First-principles data

## Sr2IrGa2 [C2/m]
PBEsol results
formation energy: -0.46 eV per atom

## Sr5O4 [I4/m]
HSE06 results
remark: doubtful: it includes the strain energy of another functional's geometry
formation energy: -2.36 eV per atom

## V7Sn [I4/mmm]
r2SCAN+SOC results
remark: doubtful: it includes the strain energy of another functional's geometry
formation energy: -0.05 eV per atom

## Pd4BiP [Cm]
AM05 results
remark: doubtful: it includes the strain energy of another functional's geometry
formation energy: -0.31 eV per atom